{"compound": "TaPd", "space_group": "P4/nmm", "method": "DFT-r2SCAN", "heat of formation [eV atom⁻¹]": -0.38}
{"compound": "BaLaNO", "space_group": "R3m", "method": "DFT-HSE06", "heat of formation [eV atom⁻¹]": -1.98}
{"compound": "Cr3Fe3N2", "space_group": "P312", "system": "2 + 2 superlattice", "method": "MACE-MPA-0 (machine-learned potential)", "heat of formation [eV atom⁻¹]": -0.15}
{"compound": "CaLaCu2Si4", "space_group": "Amm2, #38", "method": "vdW-DF3-opt2", "remark": "doubtful: it includes the strain energy of another functional's geometry", "heat of formation [eV atom⁻¹]": -0.52}
{"compound": "Mg2Ag3In", "space_group": "P-3m1", "method": "DFT (LDA)", "remark": "doubtful: it includes the strain energy of another functional's geometry", "heat of formation [eV atom⁻¹]": -0.21}
{"compound": "Na2TiAlTe4", "space_group": "P-3m1, #164", "system": "m/n superlattice, m = 1, n = 1", "method": "DFT-r2SCAN", "heat of formation [eV atom⁻¹]": -0.87}
{"compound": "Ba3PtPd4Au4", "space_group": "P2, #3", "system": "m/n superlattice, m = 2, n = 2", "method": "r2SCAN+SOC", "remark": "doubtful: it includes the strain energy of another functional's geometry", "heat of formation [eV atom⁻¹]": -0.63}
{"compound": "HfFeIr2Co2AlGa", "space_group": "P-4m2, #115", "system": "m/n superlattice, m = 1, n = 1", "method": "DFT-r2SCAN", "heat of formation [eV atom⁻¹]": -0.61}
{"compound": "Sr2CoGe", "space_group": "R3m, #160", "method": "optB88-vdW", "remark": "doubtful: it includes the strain energy of another functional's geometry", "heat of formation [eV atom⁻¹]": -0.30}
{"compound": "NbMoCN", "space_group": "P-3m1, #164", "system": "m/n superlattice, m = 2, n = 2", "method": "DFT-HSE06", "remark": "doubtful: it includes the strain energy of another functional's geometry", "heat of formation [eV atom⁻¹]": -0.47}
{"compound": "ScTiRuCo", "space_group": "P4mm, #99", "method": "AM05", "remark": "doubtful: it includes the strain energy of another functional's geometry", "heat of formation [eV atom⁻¹]": -0.49}
{"compound": "LaNiCu2", "space_group": "R3m, #160", "method": "DFT-r2SCAN", "heat of formation [eV atom⁻¹]": -0.20}
{"compound": "Sc2NAs", "space_group": "R-3m, #166", "method": "PET-OMat-S (machine-learned potential)", "heat of formation [eV atom⁻¹]": -1.46}
{"compound": "SrPtSn2Ge", "space_group": "I4mm, #107", "method": "PET-OMAD-S (machine-learned potential)", "heat of formation [eV atom⁻¹]": -0.66}
{"compound": "SrAsH", "space_group": "R3m, #160", "method": "MACE-MPA-0 (machine-learned potential)", "heat of formation [eV atom⁻¹]": -0.73}
{"compound": "MnNiN", "space_group": "P2/m, #10", "system": "m/n superlattice, m = 1, n = 1", "method": "DFT-PBEsol", "heat of formation [eV atom⁻¹]": -0.24}